Computed values

HInO3S (P-1) was studied in DD-r2SCANH, where its theoretical direct band gap equals 4.249 eV and its median optical transition energy E_med equals 10.81 eV.